Simulation summary

formula  space group  theory  result
monoclinic Cs₄Fe₂O₅  C2/c  r²SCAN+U  shear modulus 13.7 GPa; Young's modulus (Y) 36.3 GPa; Poisson coefficient 0.33; ρ_calc 4.83 g/cc; bulk modulus 35.1 GPa; universal elastic anisotropy (AU) 1.8
In2SeS  R3m  r²SCAN+rVV10 shifted to the HSE06 gap  theoretical absorption onset energy minus bandgap 0.66 eV; direct absorption onset at α = 10 μm⁻¹ 1.84 eV; direct optical absorption coefficient α at λ = 589 nm 30 per μm; ideal PCE at 0.5 μm absorber thickness (direct transitions only) 10.9 %
rhombohedral CsK₂InBr₆  R3  r²SCAN+rVV10 shifted to the HSE06 gap  RI (long-wavelength limit) 1.70; ε_inf 2.90; refractive index at 589 nm 1.74; double refraction at long wavelengths 0.004; birefringence (λ = 589 nm) 0.004; Abbe coefficient 27
hexagonal ScNi₂Sn  P6₃/mmc  DFT-r2SCAN  nearest-neighbour spacing d(Ni–Ni) 2.40 Å; closest Ni–Sn contact distance 2.59 Å; closest Sc–Ni contact distance 2.60 Å
tetragonal LaPt₃Ge  P4mm  DFT-r2SCAN  average volume per atom 19 Å3/atom
tetragonal Hf₂WGa₂  P4/mbm  DFT-r2SCAN  ε1 at 633 nm 6.0; imaginary part of the dielectric constant at a wavelength of 633 nm 11
okayamalite (Ca₂SiB₂O₇)  -  r²SCAN shifted to the HSE06 gap  RI (long-wavelength limit) 1.70; ε_inf 2.88; refractive index at 589 nm 1.71; double refraction at long wavelengths 0.012; birefringence (λ = 589 nm) 0.012; Abbe coefficient 79
monoclinic Ba₆RhAs₂Br₃  C2/m  r²SCAN+rVV10 shifted to the HSE06 gap  n(589 nm, E ⊥ ab) 3.26; RI at 589 nm (along a) 3.83; refractive index at 589 nm for light polarized along b 3.95